r2SCAN+U predicts that Lu3TiO6 [Ia-3] has a mean atomic volume of 13.2 Å³/atom. RPA, on RPBE's structures predicts that TiSiAs(001) [P4/nmm] (sites: 1) has a CO adsorption energy E_ads calculated within the random-phase approximation (RPA) of -0.20 eV. DFT (r2SCAN) gives BaCuScS3 [Cmcm] a total magnetic moment per atom of 0.00 μ_B/atom. DFT (r2SCAN) predicts that TaNiB2 [I41/amd] has a mass per unit volume of 11.51 g cm⁻³, a decomposition energy (negative if stable) of 39 meV atom⁻¹, a cohesive energy (E_coh) of 6.88 eV atom⁻¹ and a DOS at EF of 0.28 per eV per atom. Measurements on TaNiB2 (phase not stated) find a density of 10.1 g/cm³. hybrid DFT (HSE06) gives SrCaS2 [R-3m] a calculated Eg of 3.38 eV. DFT (r2SCAN) gives the (102) surface of Ca2CuAlO4 [P4/mmm] a surface energy of 1.23 J/m^2. DFT (r2SCAN) predicts that AlB2-type ThNi2 has a root mean square Fermi velocity of 3.66 10⁵ m/s, a plasma frequency ωp along a of 4.53 eV, a b-axis plasma energy ħω_p of 4.53 eV and a c-axis plasma energy ħω_p of 4.79 eV. HSE06 with spin-orbit coupling where it matters, at 300 K predicts that CaMgSbCl [R-3m] has a HSE06 hole DOS mass of 0.81 mₑ. DFT (r2SCAN) predicts that Mg2VRh4Al [Fd-3m] has a mean surface energy of the equilibrium morphology of 2.01 J/m^2, a flatness of the equilibrium crystal shape of 1, a crystal elongation from the Wulff construction of 1, a particle sphericity from the Wulff construction of 0.94 and an energy of formation of a 5 nm nanocrystal of -0.473 eV atom⁻¹. DFT (r2SCAN) predicts that LiCu5Pt6O12 [P2/m] has an enthalpy of formation of -0.75 eV atom⁻¹. DFT (r2SCAN) predicts that CaTe2O7 [Imma] has an enthalpy of formation of -1.52 eV atom⁻¹. DFT (r2SCAN) gives KY2AgO4 [P-3m1] an enthalpy of formation of -2.75 eV atom⁻¹. DFT (r2SCAN) predicts that AgTa4S8 [P63mc] has a mean atomic volume of 21.4 Å³/atom. r2SCAN+U+rVV10 predicts that MoB2O6 [P2/c] has a modulus of rigidity of 35 GPa and a modulus of elasticity of 83 GPa. a fit to the RPA's screening (on r2SCAN's bands) predicts that LiDyO2 [P2_1/c] has an inverse screening length of 1.33 Å⁻¹. DFT (r2SCAN) predicts that Os2B3 [P63/mmc] has a mass per unit volume of 14.26 g cm⁻³, a decomposition energy (negative if stable) of 118 meV atom⁻¹, a cohesive energy (E_coh) of 7.12 eV atom⁻¹ and a DOS at EF of 0.24 per eV per atom. When Os2B3 (P63/mmc) is measured, the density is 14.48 g/cm³ (hexagonal, theoretical density).